DFT results

We ran r2SCAN on P2Te3O11 (P21/c) and found that its average net Bader charge per P atom is 3.87 e, its average net Bader charge per Te atom is 2.58 e and its average net Bader charge per O atom is -1.41 e.